calcium aluminum fluoride (Ca₂AlF₈), (100) film, roughly 13 angstroms thick, using the ordered phase's crystallographic axes, outermost calcium atoms replaced by magnesium by hybrid DFT (HSE06) => density of states within about 0.2 eV of the Fermi level 0.436 states/eV per atom
zirconium vanadium carbide (ZrV₃C₄) in R3̄m, (112̄0)-oriented surface, film 4.5 angstroms in thickness by r²SCAN+SOC => density of states within about 0.2 eV of the Fermi level 0.492 states/eV per atom
intermetallic ZrTa₂Nb₃ in P4/mmm by HSEsol => density of states within about 0.2 eV of the Fermi level 1.245 states/eV per atom
calcium lanthanum nitride (Ca₂LaN₂) in R3̄m, (112̄0)-oriented surface, film 3.7 angstroms in thickness by r²SCAN+SOC => density of states within about 0.2 eV of the Fermi level 0.242 states/eV per atom